r²SCAN+rVV10 shifted to the HSE06 gap run on As₂SeS₂ [#166] finished: real part of the refractive index at 589 nm with the electric field perpendicular to c = 6.25, refractive index nc at 589 nm = 5.62; vs experimental value: As2SeS2 (amorphous): refractive index = 2.55 (at 1550 nm)
r²SCAN shifted to the HSE06 gap run on CsRbF₃ [#8] finished: 589 nm refractive index along an indicatrix axis inclined at 54° to b = 1.45, 589 nm refractive index along an indicatrix axis inclined at 36° to b = 1.45, principal refractive index at 589 nm (24° from a) = 1.78
r²SCAN+U shifted to the HSE06 gap run on Ca4Ti4O11 [P1] finished: n (λ = 589 nm, E at 10° to c) = 2.10, principal refractive index at 589 nm (15° from a) = 2.37, 589 nm refractive index along an indicatrix axis inclined at 12° to b = 2.87
r²SCAN shifted to the HSE06 gap + SOC run on Yb₄Mg₃H₁₄ [#189] finished: real part of the refractive index at 589 nm with the electric field perpendicular to c = 3.83, refractive index nc at 589 nm = 4.01
r²SCAN shifted to the HSE06 gap run on SrHgZn₂F₈ [#82] finished: real part of the refractive index at 589 nm with the electric field perpendicular to c = 1.57, refractive index nc at 589 nm = 1.56
r²SCAN+rVV10 shifted to the HSE06 gap run on Mg₂Al₂Te₅ [#164] finished: real part of the refractive index at 589 nm with the electric field perpendicular to c = 2.89, refractive index nc at 589 nm = 3.18
r²SCAN shifted to the HSE06 gap run on CuMgO2 [P21/m] finished: principal refractive index at 589 nm (37° from a) = 1.83, n (λ = 589 nm, E at 30° to c) = 2.28, refractive index n along [010] at λ = 589 nm = 2.33
r²SCAN+rVV10 shifted to the HSE06 gap run on Cs₂AsS₅ [#2] finished: 589 nm refractive index along an indicatrix axis inclined at 32° to b = 2.10, principal refractive index at 589 nm (25° from a) = 2.16, n (λ = 589 nm, E at 19° to c) = 2.33
r²SCAN+rVV10 shifted to the HSE06 gap run on CsLa₂AgSe₄ [#63] finished: refractive index along the a axis at 589 nm = 2.67, refractive index n along [010] at λ = 589 nm = 2.59, refractive index nc at 589 nm = 2.68
r²SCAN+rVV10 shifted to the HSE06 gap run on C₇H₆CuN₄ [#63] finished: refractive index along the a axis at 589 nm = 1.77, refractive index n along [010] at λ = 589 nm = 1.62, refractive index nc at 589 nm = 1.87
r²SCAN+rVV10 shifted to the HSE06 gap run on Na(NH₃)₂NH₂ [#20] finished: refractive index along the a axis at 589 nm = 1.56, refractive index n along [010] at λ = 589 nm = 1.65, refractive index nc at 589 nm = 1.55
r²SCAN+rVV10 shifted to the HSE06 gap run on C₂₇H₂₇NO₄ [#1] finished: 589 nm refractive index along an indicatrix axis inclined at 21° to b = 1.69, principal refractive index at 589 nm (12° from a) = 1.82, refractive index nc at 589 nm = 1.86
r²SCAN shifted to the HSE06 gap + SOC run on Rb₂CaI₂Br₂ [#139] finished: real part of the refractive index at 589 nm with the electric field perpendicular to c = 1.78, refractive index nc at 589 nm = 1.81
r²SCAN shifted to the HSE06 gap run on BaAgAuF₆ [#5] finished: refractive index n along [010] at λ = 589 nm = 1.73, refractive index at 589 nm nearly normal to the ab plane = 2.07, principal refractive index at 589 nm (3° from a) = 3.58
r²SCAN shifted to the HSE06 gap + SOC run on Na₂TlBiCl₆ [#146] finished: real part of the refractive index at 589 nm with the electric field perpendicular to c = 2.01, refractive index nc at 589 nm = 2.00
r²SCAN+rVV10 shifted to the HSE06 gap run on K₃La₂SmS₆ [#12] finished: index of refraction at 589 nm for light polarized perpendicular to the ab-plane = 2.15, refractive index along the a axis at 589 nm = 2.30, refractive index n along [010] at λ = 589 nm = 2.30
r²SCAN+rVV10 shifted to the HSE06 gap run on ScPaTe₄ [#12] finished: RI at 589 nm (almost normal to the bc plane) = 3.41, refractive index n along [010] at λ = 589 nm = 4.21, n (λ = 589 nm, E at 3° to c) = 4.36
r²SCAN+rVV10 shifted to the HSE06 gap run on C₆H₁₁AlCl₂O [#2] finished: 589 nm refractive index along an indicatrix axis inclined at 49° to b = 1.61, refractive index nc at 589 nm = 1.62, principal refractive index at 589 nm (41° from a) = 1.63
r²SCAN+rVV10 shifted to the HSE06 gap run on C₁₄H₁₄Cl₂CuN₂O₂ [#2] finished: 589 nm refractive index along an indicatrix axis inclined at 37° to b = 1.62, n (λ = 589 nm, E at 44° to c) = 1.82, principal refractive index at 589 nm (33° from a) = 1.90
r²SCAN+rVV10 shifted to the HSE06 gap run on Ca₆Te₅ [#12] finished: refractive index n along [010] at λ = 589 nm = 1.71, refractive index at 589 nm nearly normal to the ab plane = 2.08, principal refractive index at 589 nm (10° from a) = 2.33
r²SCAN+rVV10 shifted to the HSE06 gap run on Ca₅Po₄Se [#71] finished: refractive index along the a axis at 589 nm = 2.77, refractive index n along [010] at λ = 589 nm = 2.76, refractive index nc at 589 nm = 2.77
r²SCAN+rVV10 shifted to the HSE06 gap run on C₄H₃KN₂O₄ [#15] finished: n (λ = 589 nm, E at 33° to c) = 1.48, principal refractive index at 589 nm (23° from a) = 1.87, refractive index n along [010] at λ = 589 nm = 1.96
r²SCAN+rVV10 shifted to the HSE06 gap run on UIBr6 [C2/m] finished: principal refractive index at 589 nm (7° from a) = 1.98, refractive index n along [010] at λ = 589 nm = 2.05, refractive index at 589 nm nearly normal to the ab plane = 2.66
r²SCAN+rVV10 shifted to the HSE06 gap run on Fr₃Rb₂AuSb₂ [#166] finished: real part of the refractive index at 589 nm with the electric field perpendicular to c = 3.20, refractive index nc at 589 nm = 4.87
r²SCAN shifted to the HSE06 gap run on RbCuMnSe2 [I-4m2] finished: real part of the refractive index at 589 nm with the electric field perpendicular to c = 2.65, refractive index nc at 589 nm = 2.43
r²SCAN+rVV10 shifted to the HSE06 gap run on NH₄SbCl₆ [#15] finished: refractive index n along [010] at λ = 589 nm = 1.88, n (λ = 589 nm, E at 35° to c) = 1.89, principal refractive index at 589 nm (26° from a) = 1.91
r²SCAN+rVV10 shifted to the HSE06 gap run on Cs₂Cd₂Te₂Se [#12] finished: n (λ = 589 nm, E at 18° to c) = 2.49, principal refractive index at 589 nm (14° from a) = 2.60, refractive index n along [010] at λ = 589 nm = 2.69
r²SCAN+rVV10 shifted to the HSE06 gap run on RbBiS₂ [#166] finished: real part of the refractive index at 589 nm with the electric field perpendicular to c = 3.11, refractive index nc at 589 nm = 2.75
r²SCAN+rVV10 shifted to the HSE06 gap run on C6H6CuIN2O [P21/c] finished: refractive index n along [010] at λ = 589 nm = 1.93, principal refractive index at 589 nm (27° from a) = 2.17, n (λ = 589 nm, E at 44° to c) = 2.32
r²SCAN+rVV10 shifted to the HSE06 gap run on GaGe₃Cl₇ [#12] finished: n (λ = 589 nm, E at 28° to c) = 2.40, principal refractive index at 589 nm (44° from a) = 2.50, refractive index n along [010] at λ = 589 nm = 2.64
r²SCAN shifted to the HSE06 gap + SOC run on AgBi₂CuO₂S₂ [#115] finished: real part of the refractive index at 589 nm with the electric field perpendicular to c = 4.07, refractive index nc at 589 nm = 3.88
r²SCAN+rVV10 shifted to the HSE06 gap run on C₁₇H₁₆ClNO₂ [#2] finished: n (λ = 589 nm, E at 23° to c) = 1.70, 589 nm refractive index along an indicatrix axis inclined at 37° to b = 1.80, principal refractive index at 589 nm (32° from a) = 1.97